monoclinic Sr₆AsP₃ (space group Cm, No. 8)
functional: N12
remark: doubtful: it includes the strain energy of another functional's geometry
energy of mixing from Sr3P2 and Sr3As2 in the P-3m1 structure: 3.180 meV/atom

Sr6As3P (space group Cm)
functional: HSE06
remark: doubtful: it includes the strain energy of another functional's geometry
energy of mixing from Sr3P2 and Sr3As2 in the P-3m1 structure: 1.937 meV/atom